Computed values

aqueous [La(HO2)(OH)(H2O)6]⁺, distorted capped square antiprismatic, singlet, ligand bound by 1 O and 1 OH, protonated at coordinated O; ligand, in any protonation state: peroxide | ωB97M-V/SMD//B3LYP-D4 with no outer waters | La IAO atomic charge: 1.66 e | intrinsic atomic orbital (IAO) charge of the HO2 ligand: -0.62 e | average IAO charge per water ligand: 0.10 e | net charge of the coordinated OH group in the intrinsic atomic orbital basis: -0.62 e | maximum hydrogen IAO charge: 0.426 e
LaF5²⁻ (aq), trigonal bipyramidal, singlet | ωB97M-V/SMD//B3LYP-D4 with no outer waters | La IAO atomic charge: 1.71 e | average intrinsic atomic orbital (IAO) charge per F ligand: -0.74 e